First-principles data

| Crystal | Symmetry | experimental value | Theory | Isotropic shear modulus [GPa] | Isotropic Young's modulus [GPa] | Isotropic Poisson's ratio | Elastic constant C11 [GPa] | Elastic constant C12 [GPa] | Elastic constant C13 [GPa] |
|---|---|---|---|---|---|---|---|---|---|
| antifluorite diberyllium boride | Fm-3m | shear modulus 123 GPa (ceramic, ultrasonic velocity) | vdW-DF2 | 115 | 273 | 0.185 | 259 | 86.8 | 86.8 |
| yttrium hexaboride | Pm-3m | Young's modulus 383 GPa | DFT (r2SCAN) | 86.3 | 223 | 0.293 | 482 | 28.6 | 28.6 |